With r2SCAN+U, we obtain for tetragonal Cr1 O4 V2 (No. 88) a magnitude of the V quadrupole coupling constant of 8.08 MHz, a highest-frequency V NQR line of 1.69 MHz, an electric field gradient Vzz at O of -1.25 ×10²¹ V/m², a quadrupole asymmetry parameter for oxygen of 0.37, a magnitude of the O quadrupole coupling constant of 0.773 MHz and a highest-frequency O NQR line of 0.226 MHz.
With DFT-r2SCAN, we obtain for HfTiMoZn (P4mm) a magnitude of the Ti quadrupole coupling constant of 8.13 MHz, a highest-frequency Ti NQR line of 1.74 MHz, an electric field gradient Vzz at Mo of 9.42 ×10²¹ V/m², a quadrupole asymmetry parameter for molybdenum of 0.00, a magnitude of the Mo quadrupole coupling constant of 5.01 MHz and a highest-frequency Mo NQR line of 1.50 MHz.
With DFT-r2SCAN, we obtain for CaPdAgZn (R3m) a magnitude of the Pd quadrupole coupling constant of 112 MHz, a highest-frequency Pd NQR line of 33.7 MHz, an electric field gradient Vzz at Ag of 9.78 ×10²¹ V/m², a quadrupole asymmetry parameter for silver of 0.00, an electric field gradient Vzz at Zn of 7.05 ×10²¹ V/m² and a quadrupole asymmetry parameter for zinc of 0.00.
Calculations on orthorhombic Bi1 Ga1 Sb1 Sr2 (No. 59) with r2SCAN+rVV10 yield a magnitude of the Ga quadrupole coupling constant of 34.7 MHz, a highest-frequency Ga NQR line of 19.2 MHz, an electric field gradient Vzz at Bi of 64.6 ×10²¹ V/m², a quadrupole asymmetry parameter for bismuth of 0.30, a magnitude of the Bi quadrupole coupling constant of 659 MHz and a highest-frequency Bi NQR line of 109 MHz.
With r2SCAN+rVV10, we obtain for BaS2F10 (C2/c) a magnitude of the S quadrupole coupling constant of 26.1 MHz and a highest-frequency S NQR line of 13.1 MHz.
With DFT-r2SCAN, we obtain for rhombohedral Ag2 Al1 F6 Tl1 (No. 148) a magnitude of the Al quadrupole coupling constant of 0.266 MHz, a highest-frequency Al NQR line of 0.080 MHz, an electric field gradient Vzz at F of 6.19 ×10²¹ V/m² and a quadrupole asymmetry parameter for fluorine of 0.43.
Calculations on monoclinic C10H13ClN4O (No. 9) with r2SCAN+rVV10 yield a magnitude of the Cl quadrupole coupling constant of 66.5 MHz and a highest-frequency Cl NQR line of 33.5 MHz.
Calculations on C30H28B2N2O4 (P-1) with r2SCAN+rVV10 yield a magnitude of the N quadrupole coupling constant of 1.52 MHz and a highest-frequency N NQR line of 1.43 MHz.
Calculations on orthorhombic Au2 Mg1 Ti1 (No. 47) with DFT-r2SCAN yield a magnitude of the Ti quadrupole coupling constant of 11.8 MHz and a highest-frequency Ti NQR line of 2.52 MHz.
Calculations on AcCuMgSe3 (P21/m) with DFT-r2SCAN yield a magnitude of the Mg quadrupole coupling constant of 3.20 MHz, a highest-frequency Mg NQR line of 0.940 MHz, an electric field gradient Vzz at Ac of 12.5 ×10²¹ V/m² and a quadrupole asymmetry parameter for actinium of 0.42.
With r2SCAN+rVV10, we obtain for NH4ReCl6 (C2/c) a magnitude of the Re quadrupole coupling constant of 503 MHz and a highest-frequency Re NQR line of 137 MHz.
With DFT-r2SCAN, we obtain for CaNiRh2B (P4/mmm) a magnitude of the B quadrupole coupling constant of 0.181 MHz and a highest-frequency B NQR line of 0.091 MHz.
Calculations on Sc3In2Al (P4/mmm) with DFT-r2SCAN yield a magnitude of the Al quadrupole coupling constant of 9.13 MHz and a highest-frequency Al NQR line of 2.74 MHz.
Calculations on trigonal In1 Te2 Ti1 (No. 164) with r2SCAN+rVV10 yield a magnitude of the Ti quadrupole coupling constant of 9.55 MHz, a highest-frequency Ti NQR line of 2.05 MHz, an electric field gradient Vzz at Te of 6.34 ×10²¹ V/m² and a quadrupole asymmetry parameter for tellurium of 0.00.
Calculations on rhombohedral Ba2 Bi2 In15 (No. 166) with DFT-r2SCAN yield a magnitude of the Bi quadrupole coupling constant of 487 MHz and a highest-frequency Bi NQR line of 81.2 MHz.
With DFT-r2SCAN, we obtain for ScMgAg3 (Cmcm) a magnitude of the Mg quadrupole coupling constant of 2.21 MHz and a highest-frequency Mg NQR line of 0.651 MHz.
With r2SCAN+rVV10, we obtain for monoclinic S2 Sb1 Te3 Y6 (No. 12) a magnitude of the S quadrupole coupling constant of 0.257 MHz and a highest-frequency S NQR line of 0.135 MHz.
With DFT-r2SCAN, we obtain for rhombohedral Cr3 Hf2 Mo1 (No. 166) a magnitude of the Mo quadrupole coupling constant of 2.31 MHz, a highest-frequency Mo NQR line of 0.666 MHz, an electric field gradient Vzz at Cr of -1.29 ×10²¹ V/m², a quadrupole asymmetry parameter for chromium of 0.91, a magnitude of the Cr quadrupole coupling constant of 4.68 MHz and a highest-frequency Cr NQR line of 2.64 MHz.
With r2SCAN+U, we obtain for tetragonal Cl6 Ga1 In1 Np1 (No. 102) a magnitude of the Ga quadrupole coupling constant of 7.49 MHz and a highest-frequency Ga NQR line of 4.17 MHz.
With DFT-r2SCAN, we obtain for tetragonal Mg4 Pt3 Zn1 (No. 139) a magnitude of the Zn quadrupole coupling constant of 11.2 MHz and a highest-frequency Zn NQR line of 3.36 MHz.
Calculations on Li2Al(CO3)(PO4) (P21/m) with DFT-r2SCAN yield a magnitude of the Al quadrupole coupling constant of 2.62 MHz, a highest-frequency Al NQR line of 0.782 MHz, an electric field gradient Vzz at C of 3.14 ×10²¹ V/m², a quadrupole asymmetry parameter for carbon of 0.28, an electric field gradient Vzz at P of -1.35 ×10²¹ V/m² and a quadrupole asymmetry parameter for phosphorus of 0.60.
With DFT-r2SCAN, we obtain for orthorhombic Hf1 Li2 S1 Se2 (No. 71) a magnitude of the S quadrupole coupling constant of 6.68 MHz and a highest-frequency S NQR line of 3.34 MHz.
Calculations on triclinic C7H14BrNO (No. 2) with r2SCAN+rVV10 yield a magnitude of the N quadrupole coupling constant of 1.28 MHz, a highest-frequency N NQR line of 1.05 MHz, an electric field gradient Vzz at Br of 6.12 ×10²¹ V/m², a quadrupole asymmetry parameter for bromine of 0.24, a magnitude of the Br quadrupole coupling constant of 45.7 MHz and a highest-frequency Br NQR line of 23.1 MHz.
With DFT-r2SCAN, we obtain for orthorhombic Cs1 O4 Pd2 Rb1 (No. 38) a magnitude of the Rb quadrupole coupling constant of 8.66 MHz and a highest-frequency Rb NQR line of 4.57 MHz.